Computed values

PBE0 run on β-Si3N4 in P6_3/m finished: theoretical widest gap near the Fermi level = 6.521 eV, theoretical gap between filled and empty levels = 6.521 eV [experiment: Si3N4 (amorphous): band gap = 5.0 eV (approximate value)]
PBE run on Hf3Sb in P63/mmc finished: energy of formation = -0.2 eV per atom